Computed values

As1 B2 K1 O6 in Cc, #9 by HSE06 -> magnetic moment 0.00 μB/atom
Li2CdGe in P4/nmm by r²SCAN -> magnetic moment 0.00 μB/atom
As1 Li1 Mn1 in C2, #5 by r²SCAN -> magnetic moment 0.00 μB/atom
scheelite-type silver pertechnetate in I4₁/a, #88 by GGA-PBE -> magnetic moment 0.00 μB/atom
Ag3 In1 Te4 Tl2 in Pmc2₁, #26 by r2SCAN+rVV10 -> magnetic moment 0.00 μB/atom
Ba2 Nb1 Te4 in P2₁/m, #11 by r2SCAN+rVV10 -> magnetic moment 0.14 μB/atom
Co6 Gd2 Ni11 in R3̄m, #166 by GGA-PBE -> magnetic moment 0.01 μB/atom
RbZrSbO5 in Pnma by r²SCAN -> magnetic moment 0.00 μB/atom
sodium manganese(III) oxide (NaMnO₂) in Cmcm, #63 by r2SCAN+U -> magnetic moment 0.00 μB/atom
Pb2In2Sb2Te3 in R-3m by r2SCAN+rVV10 -> magnetic moment 0.00 μB/atom
Mn1 Na1 O4 Sb1 in P4/nmm, #129 by r2SCAN+U -> magnetic moment 0.00 μB/atom
Cd1 Lu2 O6 Ti1 in Pm, #6 by r²SCAN -> magnetic moment 0.00 μB/atom
Ag7 Hf2 in I4/mmm, #139 by r²SCAN -> magnetic moment 0.00 μB/atom
KAl(CO3)2 in R-3c by r2SCAN+rVV10 -> magnetic moment 0.00 μB/atom
Ca1 F7 Rh1 in P1̄, #2 by r²SCAN (remark: the magnetic order is undecided) -> magnetic moment 0.22 μB/atom
LuRh5Zn4 in Cmmm by r²SCAN -> magnetic moment 0.00 μB/atom
Br6 Cs1 Mn1 Ti1 in P3m1, #156 by r2SCAN+U+rVV10 (remark: the magnetic order is undecided) -> magnetic moment 0.00 μB/atom
Be2 H7 K3 in C2, #5 by GGA-PBE -> magnetic moment 0.00 μB/atom
Cu1 K1 Se1 in R3̄c, #167 by r2SCAN+rVV10 -> magnetic moment 0.00 μB/atom
Ac2SnO2S3 in Pnma by r²SCAN -> magnetic moment 0.00 μB/atom
Fe2 Mn1 S4 Zn1 in I4̄2m, #121 by r²SCAN (remark: the magnetic order is undecided) -> magnetic moment 0.00 μB/atom
Bi1 Ni2 Sc1 Y4 in I4/mcm, #140 by GGA-PBE -> magnetic moment 0.00 μB/atom
D022 TaPd₃ by GGA-PBE -> magnetic moment 0.00 μB/atom
beta-manganese monoselenide by r²SCAN -> magnetic moment 0.00 μB/atom
B2 K1 Pt2 in Fddd, #70 by GGA-PBE -> magnetic moment 0.00 μB/atom
Co17 Hf2 in R3̄m, #166 by r²SCAN -> magnetic moment 1.45 μB/atom
Ca2 Co3 Fe2 O10 in P1, #1 by r²SCAN -> magnetic moment 0.00 μB/atom
Ru3 Si3 Sr1 Y1 in P4/nmm, #129 by r²SCAN -> magnetic moment 0.00 μB/atom
PrRe2Si2 in Imma by GGA-PBE (remark: 4f moments left out) -> magnetic moment 0.00 μB/atom
AlB2O4F in Cm by r²SCAN -> magnetic moment 0.00 μB/atom
Ge1 Na2 O6 Te1 in P3̄1c, #163 by HSE06 -> magnetic moment 0.00 μB/atom
Cr1 F4 K2 in I4/mmm, #139 by r²SCAN -> magnetic moment 0.57 μB/atom